Calculated properties

Y5Zn4Al(001) surface (P4/mmm) (Y-terminated, with Zn, Y, Zn, Y, Zn, Y and Al beneath and, on the other side, Zn-terminated, with Y and Al beneath) was studied in r2SCAN, where its surface energy γ̄ (mean of top and bottom surfaces) equals 1.37 J m-2 and its mean direction-averaged surface stress (tensile positive) equals 0.9 N/m.
Within r2SCAN+U, NaUO3(100) surface (Pnma) (terminated by 2 O, with NaO beneath, from the bulk band edges) is found to have an electron affinity χ of 2.60 eV.